Simulation summary

SiF on Rh(100) | rev-vdW-DF2 | sum of net atomic Bader charges over the adsorbate 0.61 e | work function change upon adsorption at one adsorbate per 1.16 nm² 0.28 eV | highest harmonic vibrational frequency of the adsorbate 853 cm-1
O3(ads) on CO-precovered Ru(0001) with a CO areal density of 9.8 × 10^14 cm⁻², supercell area of 1.02 nm² | rev-vdW-DF2 (remark: an adsorbed state may be short-lived; it may split as it lands) | sum of net atomic Bader charges over the adsorbate -0.84 e | ΔΦ_ads -0.01 eV | highest harmonic vibrational frequency of the adsorbate 780 cm-1
CH3 adsorbed on the Mo(321) surface precovered with 7.2 × 10^14 Cl atoms/cm², supercell area of 1.11 nm² | rev-vdW-DF2 | sum of net atomic Bader charges over the adsorbate -0.39 e | ΔΦ_ads -0.08 eV | highest harmonic vibrational frequency of the adsorbate 3006 cm-1